First-principles data

ZrNbTlC (P-6m2) was studied in DFT-PBEsol, where its electrical resistivity at 300 K equals 35.8 micro-ohm cm. zirconium titanium arsenide (ZrTiAs) (I4/mmm, no. 139) was studied in DFT-PBEsol, where its electrical resistivity at 300 K equals 20.8 micro-ohm cm. Within DFT-r2SCAN, LiSn2As2 (R-3m) is found to have an electrical resistivity at 300 K of 83.2 micro-ohm cm. Within DFT-PBEsol, PdAu<sub>2</sub>Hg intermetallic (P4/mmm, no. 123) is found to have an electrical resistivity at 300 K of 4.7 micro-ohm cm. YbCoGa5 (P4/mmm) was studied in DFT-PBEsol, where its electrical resistivity at 300 K equals 12.7 micro-ohm cm. Within DFT-PBEsol, radium ruthenium boride (RaRu<sub>2</sub>B<sub>2</sub>) (I4/mmm, no. 139) is found to have an electrical resistivity at 300 K of 130.2 micro-ohm cm. yttrium aluminum silicide (YAl<sub>2</sub>Si<sub>2</sub>) (P-3m1, no. 164) was studied in DFT-PBEsol, where its electrical resistivity at 300 K equals 14.3 micro-ohm cm. Within DFT-PBEsol, hafnium bismuth phosphide (Hf<sub>2</sub>BiP) (P6<sub>3</sub>/mmc, no. 194) is found to have an electrical resistivity at 300 K of 28.0 micro-ohm cm. TiAl3-type TaGa<sub>3</sub> was studied in DFT-PBEsol, where its electrical resistivity at 300 K equals 27.1 micro-ohm cm. Within DFT-r2SCAN, niobium molybdenum hydride (NbMoH<sub>4</sub>) (P4/mmm, no. 123) is found to have an electrical resistivity at 300 K of 19.4 micro-ohm cm. MgRh<sub>3</sub>Al<sub>2</sub> intermetallic (P-3m1, no. 164) was studied in DFT-PBEsol, where its electrical resistivity at 300 K equals 3.0 micro-ohm cm. Within DFT-r2SCAN, half-Heusler MgPdSb is found to have an electrical resistivity at 300 K of 10.4 micro-ohm cm. Within DFT-r2SCAN, YbGa<sub>2</sub>Al<sub>2</sub> intermetallic (I4/mmm, no. 139) is found to have an electrical resistivity at 300 K of 18.6 micro-ohm cm. ThPtAu (I4/mmm) was studied in DFT-PBEsol, where its electrical resistivity at 300 K equals 16.1 micro-ohm cm. Lu2PtZn (Fm-3m) was studied in DFT-r2SCAN, where its electrical resistivity at 300 K equals 20.9 micro-ohm cm. Within DFT-r2SCAN, barium palladium antimonide (BaPdSb) (P6<sub>3</sub>/mmc, no. 194) is found to have an electrical resistivity at 300 K of 32.9 micro-ohm cm. Within DFT-PBEsol, lanthanum gold aluminum silicide (LaAuAl<sub>4</sub>Si<sub>2</sub>) (R-3m, no. 166) is found to have an electrical resistivity at 300 K of 17.0 micro-ohm cm. Ca<sub>2</sub>MgPt<sub>2</sub> intermetallic (Immm, no. 71) was studied in DFT-PBEsol, where its electrical resistivity at 300 K equals 9.1 micro-ohm cm. Within DFT-r2SCAN, Zr<sub>3</sub>Sn intermetallic (Pm-3m, no. 221) is found to have an electrical resistivity at 300 K of 60.4 micro-ohm cm. Within DFT-r2SCAN, holmium nickel aluminum boride (Ho<sub>2</sub>Ni<sub>2</sub>AlB<sub>6</sub>) (Cmmm, no. 65) is found to have an electrical resistivity at 300 K of 22.4 micro-ohm cm. Li<sub>2</sub>SrAg<sub>2</sub> intermetallic (I4/mmm, no. 139) was studied in DFT-PBEsol, where its electrical resistivity at 300 K equals 11.7 micro-ohm cm. TaPt<sub>2</sub> intermetallic (Cmcm, no. 63) was studied in DFT-PBEsol, where its electrical resistivity at 300 K equals 23.1 micro-ohm cm. NbAu<sub>2</sub> intermetallic (P6/mmm, no. 191) was studied in DFT-PBEsol, where its electrical resistivity at 300 K equals 15.3 micro-ohm cm. scandium rhodium boride (ScRh<sub>3</sub>B) (Pm-3m, no. 221) was studied in DFT-r2SCAN, where its electrical resistivity at 300 K equals 27.8 micro-ohm cm.